Calculated properties

With PBEsol+DMFT, we obtain for a neutral He interstitial defect (He_i) in monoclinic cupric selenate (C2/c) (36 atoms per supercell) a max. long-lived d moment (PM state) of 0.857 μB and a max. instantaneous d moment of 0.940 μB.
With GGA-PBEsol, we obtain for tetragonal Cu3CoSc4 (P4/mmm) a magnetization M of 0.04 Bohr magnetons per atom.
Calculations on Mo4MgAl19 (P1) (close pair) with HSE03 (remark: doubtful: it includes the strain energy of another functional's geometry) yield a pair interaction energy (negative = attractive) of 0.200 eV.
Calculations on the (110) surface of Ga2GeS (I-42d) (7.9 Å film) with r²SCAN yield an EA of 3.88 eV.
Calculations on P replacing S (P_S) (site 3 of 3) in trigonal ZnHg5S3Se3 (P3m1) (substitution level 1/9) with r²SCAN yield a substitution energy E_sub of 1.61 eV.
Calculations on a neutral vacancy on the As sublattice (V_As) (site 3 of 4) in rhombohedral AlGa7P4As4 (R3m) (48 atoms per supercell) with SCAN yield a highest spin moment of any atom of 0.097 μB.
With GGA-PBEsol, we obtain for the (11-20) face of rhombohedral Ni2MoSi3 (R3m) (3.7 Å thick layer) an average DOS within approximately ±0.2 eV of the Fermi level of 0.652 states/eV per atom.
Calculations on a neutral vacancy on the Sr sublattice (V_Sr) in cubic OsTiSr2O6 (Fm-3m) (40-atom supercell, elemental reference states) with HSE (remark: doubtful: it includes the strain energy of another functional's geometry) yield an E_form of 5.48 eV.
Calculations on HfNiGa (P-62m) with HSE yield an average DOS within approximately ±0.4 eV of the Fermi level of 0.259 states/eV per atom.
With r²SCAN+D3(BJ), we obtain for a nanosheet of monoclinic ruthenium diselenide (C2/m) (1 ML) a computed lowest direct band-gap energy E_dir of 1.157 eV.
With PET-OMat-S (machine-learned potential), we obtain for Cl replacing S (Cl_S) (site 3 of 3) in triclinic MoW3S3Te5 (P1) (substitution level 1/6) (remark: doubtful: it includes the strain energy of another functional's geometry) a substitution energy E_sub of 0.88 eV.
Calculations on orthorhombic Ni3Co3Fe2B4 (Amm2) with MACE-MPA-0 (machine-learned potential) yield a modulus of rigidity (Hill average) of 115.2 GPa, an E_Hill of 298.1 GPa, a highest Γ-point phonon frequency of the simulation cell of 521.1 cm⁻¹, an energy of mixing ΔE_mix (reference states: Co5Ni3B4 and Fe5Ni3B4, both in space group Amm2) of 1.128 meV atom⁻¹, a Poisson's ratio (Voigt–Reuss–Hill average) of 0.293 and a longitudinal acoustic velocity (polycrystalline average) of 7.029 km/s.